Calculations on V3BaO8 (P2_1/m) with HSE06 hybrid DFT yield a net spin moment of 0.1 μB per atom. With DFT-LDA, we obtain for Sn2ZrS2Se4 (Cm) (remark: doubtful: it includes the strain energy of another functional's geometry) a formation energy per atom of -0.7 eV per atom. With SCAN+rVV10, we obtain for InNbPt2 (P4/mmm) a mean atomic volume of 16 A^3/atom. With r2SCAN meta-GGA, we obtain for Al2Ga4N5P (Cm) (at a pressure of 6 GPa) a mean atomic volume of 12 A^3/atom. Calculations on CrNb3 (C2/m) with r2SCAN meta-GGA yield a unit-cell edge length a of 5.428 angstrom, a lattice constant b of 9.070 angstrom, a lattice constant c of 3.184 angstrom, a ρ of 8.362 g/cc, a ⟨dNN⟩ of 2.677 angstrom and a ∠(a, c) of the conventional cell of 123.1 °. Calculations on Sn3Pd7 (C2/m) ((001) in-plane biaxial strain of +3%) with r2SCAN meta-GGA yield a longest Sn–X distance (X = first-shell neighbor) of 3.650 angstrom. Calculations on Pt2TiS3Se3 (P3m1) ((0001) in-plane biaxial strain of -1.6%) with rev-vdW-DF2 yield an E_strained − E_unstrained of 4.923 meV per atom and a mean in-plane stress σ∥ (positive = tensile) of -2.366 GPa. With DFT (PBEsol), we obtain for PdPtFeMn (Imm2) (cell parameters taken from MnFePtNi) an electronic DOS in a window of about ±0.4 eV centered on the Fermi energy of 1.169 states/eV per atom, a shear modulus (VRH average) of 125.3 GPa, an aggregate Young's modulus Y (VRH) of 326.4 GPa, a largest on-site spin moment of 2.678 μ_B, a Poisson's ratio (Hill) of 0.302 and a polycrystalline longitudinal elastic wave velocity vl of 5.584 km s⁻¹.